Relaxed structures from a DFT study of these cases:
- interstitial Br in Ni3Si (Pm-3m); Br takes a site of Si and pushes that atom out
- a neutral Ni vacancy in Ni3Si (Pm-3m)
- Br trapped at a vacancy of Ni in Ni3Si (Pm-3m)
- a neutral Si vacancy in Ni3Si (Pm-3m)
- Br trapped at a vacancy of Si in Ni3Si (Pm-3m)
- Br migration by the interstitial mechanism in Ni3Si (Pm-3m); at rest Br takes a site of Si and pushes that atom out

They can include metastable forms, forms that only their symmetry keeps from distorting, and reference structures, such as a clean host or a free molecule. Many lattices were held, and may come from another functional. Learned potentials proposed many of the starting structures, and made any amorphous part.

A supercell (1 Br, 81 Ni and 27 Si atoms), relaxed in r2SCAN:
109
Lattice="10.3966 0 0 0 10.3966 0 0 0 10.3966" pbc="T T T"
Ni 1.739 8.654 0.001
Ni 1.726 1.801 0.065
Ni 1.64 5.125 0.073
Ni 8.599 3.467 1.642
Ni 10.311 1.324 1.698
Ni 3.591 1.483 1.711
Ni 6.894 1.789 1.717
Ni 0.574 3.448 1.724
Ni 5.123 3.486 1.732
Ni 6.937 5.195 1.711
Si 10.236 5.423 1.689
Ni 3.504 5.527 1.706
Ni 1.54 6.962 1.712
Ni 5.3 6.963 1.731
Ni 8.687 6.988 1.712
Ni 3.484 8.579 1.733
Ni 6.942 8.611 1.734
Ni 10.354 8.781 1.727
Ni 1.81 10.333 1.712
Ni 5.305 10.326 1.735
Ni 8.481 10.354 1.723
Ni 2.659 3.487 1.769
Ni 1.835 1.693 3.403
Si 6.924 3.472 3.433
Ni 1.762 5.238 3.41
Ni 5.222 1.717 3.476
Ni 8.589 1.665 3.451
Ni 5.209 5.213 3.459
Ni 8.635 5.295 3.453
Si 3.477 6.958 3.501
Si 6.921 6.95 3.475
Ni 1.732 8.651 3.458
Ni 5.2 8.654 3.478
Ni 8.662 8.66 3.482
Si 0.009 10.362 3.523
Si 3.495 10.354 3.47
Si 6.914 10.378 3.486
Si 0.001 7.034 3.595
Si 3.587 3.457 3.701
Br 0.009 3.372 3.855
Ni 3.496 1.703 5.222
Ni 6.916 1.695 5.214
Ni 5.264 3.47 5.231
Ni 3.485 5.223 5.207
Ni 6.915 5.248 5.196
Ni 1.758 6.939 5.202
Ni 5.192 6.937 5.208
Ni 8.651 6.952 5.227
Ni 0.01 8.685 5.238
Ni 3.471 8.66 5.204
Ni 6.921 8.658 5.205
Ni 1.773 10.381 5.185
Ni 5.196 10.38 5.207
Ni 8.642 10.377 5.208
Ni 0.008 1.605 5.323
Ni 1.835 3.464 5.346
Ni 8.528 3.476 5.265
Ni 0.003 5.276 5.288
Ni 5.2 1.722 6.942
Ni 8.636 1.725 6.942
Si 6.915 3.468 6.939
Ni 5.191 5.205 6.943
Ni 8.636 5.207 6.939
Si 3.478 6.943 6.938
Si 6.914 6.936 6.932
Si 0.006 6.953 6.93
Ni 1.75 8.663 6.944
Ni 5.196 8.66 6.933
Ni 8.651 8.671 6.931
Si 0.01 10.363 6.947
Si 3.477 10.377 6.936
Si 6.92 10.388 6.93
Ni 1.774 1.685 6.958
Si 3.517 3.462 6.951
Si 10.378 3.463 6.989
Ni 1.766 5.24 6.952
Ni -0.001 1.688 8.622
Ni 1.75 3.463 8.625
Ni 5.243 3.469 8.641
Ni 10.392 5.214 8.625
Ni 8.659 6.948 8.633
Ni 0.008 8.682 8.623
Ni 8.655 10.386 8.647
Ni 1.752 0.006 8.703
Ni 3.478 1.717 8.674
Ni 6.923 1.71 8.656
Ni 8.592 3.47 8.651
Ni 3.459 5.205 8.69
Ni 6.924 5.225 8.67
Ni 1.738 6.915 8.693
Ni 5.189 6.933 8.657
Ni 3.465 8.662 8.661
Ni 6.921 8.661 8.653
Ni 5.192 10.385 8.656
Si 10.317 3.398 10.085
Si 3.574 3.453 10.206
Si 10.385 7.06 10.261
Si 0.003 10.353 10.313
Ni 5.223 1.712 10.385
Ni 8.644 1.703 10.38
Si 6.894 3.469 10.394
Ni 5.208 5.216 10.395
Ni 8.696 5.249 10.368
Si 6.926 6.944 10.378
Si 3.465 6.962 10.352
Ni 5.2 8.656 10.386
Ni 8.649 8.673 10.373
Si 3.483 10.36 10.382
Si 6.913 10.383 10.37

A supercell (1 Br, 80 Ni and 27 Si atoms), relaxed in r2SCAN:
108
Lattice="10.3966 0 0 0 10.3966 0 0 0 10.3966" pbc="T T T"
Si 6.93 0.004 0.004
Ni 5.151 1.732 0.004
Ni 8.705 1.732 0.005
Si 6.93 3.46 0.004
Si 3.646 3.646 0.05
Si 10.214 3.644 0.05
Ni 1.732 5.151 0.004
Ni 5.257 5.257 0.007
Ni 8.605 5.257 0.007
Si 0.005 6.929 0.004
Si 3.461 6.929 0.004
Si 6.932 6.931 0.005
Ni 5.257 8.605 0.007
Ni 8.606 8.605 0.007
Ni 1.733 8.704 0.004
Si 3.644 10.214 0.05
Si 10.217 10.216 0.05
Ni 3.48 1.731 1.745
Ni 6.928 1.732 1.71
Ni 10.381 1.731 1.743
Ni 1.732 3.479 1.745
Ni 1.732 6.928 1.71
Ni 1.732 10.381 1.742
Ni 5.222 3.476 1.755
Ni 8.637 3.476 1.754
Ni 3.477 5.221 1.755
Ni 6.93 5.205 1.769
Ni 10.386 5.22 1.754
Ni 5.205 6.93 1.769
Ni 8.658 6.93 1.769
Ni 3.477 8.636 1.755
Ni 10.387 8.638 1.754
Ni 6.931 8.658 1.769
Ni 5.221 10.386 1.754
Ni 8.638 10.386 1.753
Si 0.005 0.004 3.465
Si 3.46 0.004 3.466
Si 6.931 -0.001 3.489
Ni 1.732 1.731 3.465
Ni 5.22 1.732 3.469
Ni 8.638 1.732 3.469
Si 0.004 3.459 3.466
Si 3.46 3.459 3.466
Si 6.931 3.466 3.489
Ni 1.732 5.22 3.469
Ni 5.195 5.194 3.484
Ni 8.668 5.194 3.484
Si 0 6.93 3.489
Si 3.466 6.93 3.489
Si 6.932 6.931 3.483
Ni 1.732 8.637 3.468
Ni 5.195 8.668 3.484
Ni 8.669 8.668 3.484
Ni 5.197 0.003 5.197
Ni 8.665 0.003 5.197
Ni 3.474 1.731 5.192
Ni 6.93 1.732 5.206
Ni 10.387 1.731 5.191
Ni 1.732 3.473 5.192
Ni 5.197 3.462 5.197
Ni 8.665 3.462 5.197
Ni 0.003 5.196 5.197
Ni 3.463 5.197 5.197
Ni 6.931 5.2 5.204
Ni 1.732 6.929 5.206
Ni 5.2 6.931 5.204
Ni 8.663 6.931 5.204
Ni 0.003 8.665 5.197
Ni 3.463 8.664 5.197
Ni 6.931 8.663 5.204
Ni 1.732 10.386 5.191
Ni 1.73 1.73 6.88
Ni 5.224 1.731 6.93
Ni 8.634 1.731 6.93
Si 3.477 3.476 6.902
Si 6.931 3.469 6.92
Si 10.383 3.476 6.902
Ni 1.732 5.224 6.929
Ni 5.191 5.191 6.922
Ni 8.672 5.191 6.923
Si 3.47 6.93 6.92
Si 6.932 6.931 6.923
Si 10.393 6.93 6.92
Ni 1.732 8.633 6.929
Ni 5.191 8.672 6.923
Ni 8.673 8.672 6.923
Si 3.476 10.383 6.902
Si 6.931 10.392 6.92
Si 10.384 10.383 6.902
Ni 3.511 1.73 8.588
Ni 10.345 1.73 8.59
Ni 1.731 3.511 8.587
Ni 6.93 5.203 8.636
Ni 5.204 6.93 8.636
Ni 8.659 6.93 8.636
Ni 6.931 8.659 8.636
Ni 1.731 10.344 8.589
Ni 6.929 1.732 8.697
Ni 5.211 3.476 8.667
Ni 8.648 3.476 8.668
Ni 3.477 5.211 8.667
Ni 10.386 5.21 8.668
Ni 1.732 6.928 8.697
Ni 3.477 8.647 8.668
Ni 10.386 8.647 8.669
Ni 5.211 10.385 8.668
Ni 8.648 10.385 8.669
Br 1.734 1.734 10.066

A supercell (1 Br, 80 Ni and 27 Si atoms), relaxed in r2SCAN:
108
Lattice="10.3966 0 0 0 10.3966 0 0 0 10.3966" pbc="T T T"
Ni 5.256 1.736 0
Si 1.79 1.79 0
Ni 8.554 1.791 0
Si 6.92 3.484 0
Si 3.587 3.586 0
Si 10.277 3.553 0
Ni 5.222 5.222 0
Ni 8.633 5.22 0
Ni 1.736 5.256 0
Si 3.484 6.92 0
Si 6.912 6.912 0
Si 10.389 6.906 0
Ni 1.792 8.554 0
Ni 5.22 8.633 0
Ni 8.555 8.555 0
Br 10.235 10.234 0
Si 3.554 10.277 0
Si 6.907 10.389 0
Ni 3.474 1.751 1.632
Ni 1.751 3.474 1.632
Ni 1.805 0.018 1.71
Ni 5.192 0.002 1.735
Ni 0.018 1.805 1.71
Ni 5.199 3.469 1.744
Ni 0.002 5.191 1.735
Ni 3.469 5.2 1.744
Ni 6.923 5.194 1.749
Ni 5.195 6.923 1.749
Ni 8.587 0.003 1.815
Ni 6.918 1.745 1.782
Ni 8.648 3.477 1.751
Ni 1.745 6.918 1.782
Ni 8.653 6.91 1.764
Ni 0.003 8.586 1.815
Ni 3.477 8.648 1.751
Ni 6.911 8.653 1.764
Ni 1.752 1.752 3.433
Si 0.005 0.005 3.467
Si 3.47 0.002 3.472
Si 6.918 0.003 3.492
Ni 5.162 1.729 3.464
Ni 8.689 1.749 3.478
Si 0.003 3.47 3.472
Si 3.466 3.466 3.467
Si 6.927 3.464 3.486
Ni 1.729 5.162 3.464
Ni 5.194 5.194 3.476
Ni 8.668 5.192 3.477
Si 0.003 6.918 3.492
Si 3.464 6.927 3.486
Si 6.927 6.927 3.477
Ni 1.749 8.689 3.478
Ni 5.192 8.667 3.477
Ni 8.654 8.654 3.488
Ni 1.733 0.019 5.198
Ni 5.191 0.004 5.199
Ni 8.669 0.006 5.199
Ni 0.02 1.732 5.198
Ni 3.455 1.733 5.199
Ni 6.924 1.728 5.199
Ni 1.733 3.454 5.199
Ni 5.194 3.459 5.199
Ni 8.667 3.463 5.199
Ni 0.005 5.191 5.199
Ni 3.46 5.194 5.199
Ni 6.929 5.196 5.199
Ni 1.729 6.923 5.199
Ni 5.196 6.929 5.199
Ni 8.667 6.924 5.199
Ni 0.006 8.669 5.199
Ni 3.464 8.667 5.198
Ni 6.924 8.666 5.199
Si 0.005 0.005 6.93
Si 3.47 0.002 6.925
Si 6.918 0.003 6.905
Ni 5.162 1.729 6.933
Ni 8.69 1.749 6.92
Si 0.003 3.47 6.925
Si 3.466 3.466 6.93
Si 6.927 3.464 6.911
Ni 1.729 5.161 6.933
Ni 5.195 5.194 6.921
Ni 8.668 5.192 6.921
Si 0.003 6.918 6.905
Si 3.464 6.927 6.911
Si 6.927 6.927 6.92
Ni 1.749 8.689 6.92
Ni 5.192 8.667 6.921
Ni 8.654 8.654 6.91
Ni 1.752 1.752 6.964
Ni 8.587 0.002 8.582
Ni 6.918 1.745 8.615
Ni 8.648 3.477 8.647
Ni 6.923 5.194 8.648
Ni 1.745 6.918 8.615
Ni 5.195 6.922 8.648
Ni 8.653 6.91 8.634
Ni 0.003 8.586 8.583
Ni 3.478 8.648 8.646
Ni 6.911 8.652 8.634
Ni 1.805 0.018 8.687
Ni 5.192 0.001 8.662
Ni 0.018 1.805 8.687
Ni 5.2 3.469 8.653
Ni 0.002 5.191 8.662
Ni 3.469 5.199 8.653
Ni 3.474 1.751 8.765
Ni 1.751 3.474 8.765

A supercell (1 Br, 81 Ni and 26 Si atoms), relaxed in r2SCAN:
108
Lattice="10.3966 0 0 0 10.3966 0 0 0 10.3966" pbc="T T T"
Br 0.001 0.001 0
Si 3.476 -0.001 0
Ni 5.198 1.732 0
Ni 1.8 1.802 0
Ni 8.596 1.798 0
Si 3.483 3.482 0
Si 6.914 3.481 0
Si 10.395 3.476 0
Ni 1.733 5.196 0.001
Ni 5.199 5.198 0
Ni 8.663 5.197 0
Si 0 6.917 0.001
Si 3.481 6.914 0
Si 6.915 6.915 0
Ni 1.799 8.597 0.002
Ni 5.197 8.662 0.001
Si 6.918 10.395 0.001
Ni 3.479 1.744 1.743
Ni 6.917 1.741 1.743
Ni 1.744 3.478 1.745
Ni 5.199 3.469 1.734
Ni 8.652 3.477 1.743
Ni 0 5.196 1.734
Ni 3.47 5.198 1.734
Ni 6.927 5.198 1.734
Ni 1.742 6.917 1.744
Ni 5.199 6.926 1.734
Ni 8.654 6.917 1.743
Ni 3.478 8.651 1.744
Ni 6.918 8.653 1.742
Ni 5.197 10.395 1.734
Ni 1.802 0.001 1.797
Ni 8.598 0 1.798
Ni 10.395 1.801 1.799
Ni 0.001 8.598 1.8
Si 3.481 -0.001 3.482
Si 6.916 -0.001 3.481
Ni 1.743 1.741 3.479
Ni 5.198 1.733 3.47
Ni 8.654 1.742 3.478
Si 0 3.48 3.482
Si 3.47 3.469 3.47
Si 6.927 3.468 3.47
Ni 1.734 5.198 3.47
Ni 5.199 5.197 3.468
Ni 8.662 5.197 3.47
Si 0 6.915 3.481
Si 3.47 6.926 3.47
Si 6.927 6.926 3.469
Ni 1.744 8.653 3.479
Ni 5.199 8.661 3.47
Ni 8.653 8.653 3.478
Si -0.001 10.394 3.478
Ni 0 1.732 5.199
Ni 3.47 1.732 5.199
Ni 6.927 1.732 5.198
Ni 1.734 3.468 5.198
Ni 5.199 3.467 5.199
Ni 8.663 3.468 5.198
Ni 0 5.197 5.198
Ni 3.468 5.197 5.199
Ni 6.929 5.197 5.199
Ni 1.734 6.926 5.198
Ni 5.199 6.928 5.199
Ni 8.662 6.926 5.198
Ni 0 8.662 5.199
Ni 3.47 8.661 5.199
Ni 6.926 8.662 5.198
Ni 1.733 10.395 5.199
Ni 5.198 10.395 5.198
Ni 8.663 10.395 5.198
Si 3.481 -0.001 6.916
Si 6.915 -0.001 6.915
Ni 1.743 1.742 6.918
Ni 5.198 1.732 6.927
Ni 8.654 1.742 6.918
Si 0 3.481 6.915
Si 3.47 3.469 6.927
Si 6.927 3.468 6.927
Ni 1.734 5.198 6.927
Ni 5.199 5.197 6.929
Ni 8.663 5.197 6.927
Si 0 6.914 6.916
Si 3.47 6.926 6.927
Si 6.927 6.926 6.928
Ni 1.744 8.652 6.918
Ni 5.199 8.662 6.927
Ni 8.652 8.653 6.918
Si -0.001 10.394 6.919
Ni 1.799 0.001 8.597
Ni 8.598 0.001 8.598
Ni 0 1.8 8.598
Ni 10.395 8.597 8.595
Ni 5.198 -0.001 8.664
Ni 3.478 1.743 8.654
Ni 6.918 1.742 8.654
Ni 1.744 3.478 8.653
Ni 5.199 3.469 8.663
Ni 8.652 3.477 8.653
Ni 0 5.196 8.664
Ni 3.47 5.198 8.663
Ni 6.927 5.198 8.663
Ni 1.742 6.916 8.655
Ni 5.198 6.926 8.663
Ni 8.654 6.917 8.654
Ni 3.478 8.652 8.654
Ni 6.918 8.653 8.655
Ni 8.599 8.597 10.395
